Calculated properties

compound; case; method; remark; E_seg,min (from a substitutional site in bulk NiSi, negative if bound) [eV]
Sn replacing Ni at the (011) twin boundary in NiSi with the MnP structure; solute coverage of one atom per 0.66 nm²; DFT (PBEsol); not checked against measurements; -0.91